DFT results

Calculations on an Al_Mg center in MgCd2Se2S (space group Cmc2_1, No. 36) with r²SCAN+rVV10 with HSE06 band edges yield a (0/+) CTL above the VBM of 2.43 eV and a (0/+) CTL below the CBM of 0.04 eV.
Calculations on CuTeSeCl (space group P2_1/c, No. 14) with r²SCAN+rVV10 yield a Cu–Cl nearest-neighbor distance of 2.31 Å, a Cu–Se nearest-neighbor distance of 2.39 Å and a Cu–Te nearest-neighbor distance of 2.50 Å.
Calculations on Cd migration by the vacancy mechanism in chalcopyrite CdGeP2 (space group I-42d) (charge: 2, path: the easiest) with HSE06 on a learned potential's paths yield an E_mig of 0.96 eV.
With r²SCAN, we obtain for the F_O-Hf_Al complex in θ-Al2O3 (space group C2/m, No. 12) a metastable (+/2+) CTL above the VBM of 3.94 eV and a metastable (0/+) CTL above the VBM of 4.00 eV.
Calculations on BiZnF6 (space group P-31c, No. 163) with r²SCAN yield a magnetic moment per atom of 0.03 μ_B/atom.
With r²SCAN, we obtain for a random solid solution of Pd4S0.25Se0.75 (space group P-42_1c, No. 114) a formation energy from the elements of -0.18 eV/atom.
Calculations on the (310) surface plane of Ba6IrO2 (space group C2/c, No. 15) (terminated by a half layer of Ba, with Ba, Ba, Ir, Ir and Ba beneath and, on the other side, Ba-terminated, with Ba, O, Ba, O, a half layer of Ba and 2 Ba beneath) with r²SCAN+rVV10 yield a surface energy averaged over both terminations of 0.29 J m-2 and a mean surface stress (f_xx + f_yy)/2 (tension positive) of 0.1 N/m.
With r²SCAN+U+rVV10, we obtain for the (010) surface plane of Ta2VF12 (space group P-1, No. 2) (terminated by a half layer of F, with Ta, a half layer of F and V beneath) a μ_loc (topmost V atoms) of 2.25 Bohr magnetons.
Calculations on CuGeS3 (space group P2_1/m, No. 11) with r²SCAN+rVV10 yield an energy of exfoliation of 21.4 meV Å⁻², an exfoliation energy E_exf of 95 meV/atom, a single-layer electronic density of states at the Fermi energy of 0.25 per eV per atom, a ΔV_vac across the monolayer of 0.20 eV and a monolayer thickness excluding van der Waals radii of 2.81 Å.
Calculations on a V_Pd (q = 0) center in MnP-type PdSi (space group Pnma, No. 62) (Pd-rich) with r²SCAN yield an E_f of 2.17 eV.
Calculations on the (001) surface plane of CaIrIn4 (space group Pmma, No. 51) (Ca-terminated, with 2 In beneath) with r²SCAN yield a change in distance of the outermost Ca atoms from the slab midplane on relaxation of -0.20 Å.
With r²SCAN with HSE06 band edges, we obtain for a V_N center in YTa3N6 (space group P2_1/m, No. 11) (site 2e at 0.47 0.25 0.1) (remark: further charges may be stable) a (2+/3+) CTL above the VBM of 1.28 eV, a (2+/3+) CTL below the CBM of 0.01 eV, a (+/2+) CTL above the VBM of 1.29 eV, a (+/2+) CTL below the CBM of 0.00 eV, a (0/+) CTL above the VBM of 1.29 eV and a (0/+) CTL below the CBM of 0.00 eV.